Calculated properties

compound & system & functional & remark & result \\
\hline
rock salt Al0.75Sc0.25N with Hf on 2.08% of the cation sites and C on 2.08% of the anion sites & stress-free, one quasi-random Al35Sc12HfCN47 cell & r2SCAN & the same calculation in HSE06 missed its lab check & calculated bandgap (counting any defect levels) 1.8 eV \\
polar o-HfO2 with 6.25% of the cations replaced by Lu and 1.56% of the O sites left vacant as compensation & (111)-oriented film at 0% epitaxial strain, biaxial, one Hf30Lu2O63 special quasirandom structure, uniform switching in which polar layers become spacers and vice versa & HSE06 on r²SCAN+rVV10 geometries & - & calculated bandgap (at the transition state) 5.5 eV \\
tetragonal (P42/nmc) HfO2 with Sr on 3.12% of the cation sites and W on 3.12% of the cation sites & stress-free, one quasi-random Hf30SrWO64 cell & HSE06 on r²SCAN+rVV10 geometries & not checked against measurements; the tetragonal cell is distorted, and is tetragonal only on average & calculated bandgap (counting any defect levels) 4.4 eV \\
wurtzite-structure GaN containing 8.33 at.% calcium and 8.33 at.% zirconium relative to total cations & (0001) film, in-plane biaxial strain -2%, a single quasi-random Ga40Ca4Zr4N48 configuration, best (lowest) unconstrained path found for reversing P in 48 f.u. & HSE06 on r²SCAN+rVV10 geometries & - & calculated bandgap (at the transition state) 3.0 eV \\
polar orthorhombic (Pca21) ZrO2 with Mg on 6.25% of the cation sites and Nb on 12.5% of the cation sites & stress-free, one quasi-random Zr26Nb4Mg2O64 cell & r2SCAN & not checked against measurements & calculated bandgap (counting any defect levels) 3.4 eV \\
HfSe2 under ZrSSe (S-Zr-Se from the bottom), AbC AcB-stacked bilayer & bottom-up stacking notation, uppercase anions, strained into a commensurate 1×1 cell & HSE06 on r²SCAN+rVV10 geometries & not checked against measurements & calculated bandgap 1.1 eV \\
polar o-Hf0.5Zr0.5O2 with 3.12% of the cations replaced by Zn and 1.56% of the O sites left vacant as compensation & εxx = εyy = +2% referred to the polar phase's (111) plane, this phase's own lowest-energy orientation, one SQS realization, Zr16Hf15ZnO63 & HSE06 on r²SCAN+rVV10 geometries & not checked against measurements & calculated bandgap (counting any defect levels) 5.1 eV \\
antiparallel MgCl2/PtSe2 heterobilayer with AbC BaC stacking (MgCl2 on top) & bottom-up stacking notation, uppercase anions, strained into a commensurate 1×1 cell & HSE06 on r²SCAN+rVV10 geometries & not checked against measurements & calculated bandgap 1.9 eV \\
polar o-ZrO2 with 6.25% of the cations replaced by Tb and 1.56% of the O sites left vacant as compensation & fully relaxed, single Zr30Tb2O63 SQS & LDA & not checked against measurements; 4f levels left out & calculated bandgap (counting any defect levels) 3.5 eV \\
N-doped Pca2₁ Hf0.5Zr0.5O2 with N substituting on 3.12% of the anion sublattice and compensating O vacancies on 1.56% of O sites & (111) film, in-plane biaxial strain -2%, a single quasi-random Hf16Zr16O61N2 configuration, best (lowest) unconstrained path found for reversing P in 32 f.u. & HSE06 on r²SCAN+rVV10 geometries & - & calculated bandgap (at the transition state) 4.8 eV \\
bilayer of WSiGeN4 (N-Si-N-W-N-Ge-N from the bottom) on MoSi2N4 in AbBcBbA BaAcAaB stacking & bottom-up stacking notation, uppercase anions, strained into a commensurate 1×1 cell & r²SCAN+rVV10 & not checked against measurements & calculated bandgap 1.4 eV \\
t-phase ZrO2 (P42/nmc) with 18.8% Pr (cation-site basis) and 4.69% compensating O vacancies (O-site basis) & fully relaxed, single Zr26Pr6O61 SQS & HSE06 & not checked against measurements; the tetragonal cell is distorted, and is tetragonal only on average; nearer to cubic than to tetragonal; 4f levels left out & calculated bandgap (counting any defect levels) 5.3 eV \\
a bilayer of GaSe-type GaInTe2 (Te-Ga-In-Te from the bottom) in AbbA CbbC stacking & sites lettered from the bottom, anions in capitals & HSE06 on r²SCAN+rVV10 geometries & not checked against measurements & calculated bandgap 1.6 eV \\
wurtzite-type GaN with indium substituted on 8.33% of the cation sites & (0001) layer under equibiaxial strain of 0%, one Ga44In4N48 special quasi-random cell, domain-wall-free polarity inversion through the h-BN-like layered structure & HSE06 on r²SCAN+rVV10 geometries & - & calculated bandgap (at the transition state) 3.1 eV \\
anatase polymorph of TiO2 with 3 V and 1 Li incorporated substitutionally at Ti sites for every 16 formula units & minimum-energy configuration among those examined, symmetry P1, at zero applied stress & DD-PBE0 on r²SCAN+rVV10 geometries & not checked against measurements & calculated bandgap 3.2 eV \\
perovskite (CaTiO3)_8 containing 6 Ca-site Nd and 6 Ti-site Al & one quasi-random supercell, relaxed to zero stress, SG Pm & HSE06 on r²SCAN+rVV10 geometries & not checked against measurements; 4f levels left out & calculated bandgap 4.5 eV \\